excess argon atom in a-Ta₃₆Si₁₄N₅₀, mean across simulation cells, at the energetically most favorable site by r²SCAN (remark: a most stable site has a host atom moved to another place, and a lower one may have been missed; a learned potential made the glass) -> first-neighbour distance of Ar 2.61 angstrom, CN(Ar) 12